According to HSE06 hybrid DFT, Y on Al's site next to a vacancy of Al in wurtzite AlN [P63mc] (charge 0, spin 3/2, about Cs symmetry, nucleus: N with 3 Al at 1.87 to 1.90 Å and 1 Y at 2.61 Å, 3.46 Å from the atom with the most spin) has a ¹⁴N HFC principal value Aii (lowest in magnitude) of 2.22 MHz, a ¹⁴N A-tensor eigenvalue of intermediate magnitude of 2.38 MHz, a largest-magnitude principal value of the ¹⁴N hyperfine tensor of 11.6 MHz and a core contribution to A_iso(¹⁴N) of -3.18 MHz. According to HSE06 hybrid DFT, a vacancy–tin defect pair (V_Ga–Sn_Ga) in α-gallium nitride (charge +1, spin 3/2, about Cs symmetry, nucleus: N with 3 Ga at 1.93 to 1.94 Å, with the most spin, mean of 2 alike) (remark: the ground state is unsure) has a ¹⁴N HFC principal value Aii (lowest in magnitude) of -1.01 MHz, a ¹⁴N A-tensor eigenvalue of intermediate magnitude of -1.07 MHz, a largest-magnitude principal value of the ¹⁴N hyperfine tensor of 37.9 MHz and a core contribution to A_iso(¹⁴N) of -13.3 MHz.